Calculated properties

Calculations on MgS (magnesium sulfide) (P4₂/mnm) with DD-r²SCANH yield a calculated band gap Eg of 5.58 eV.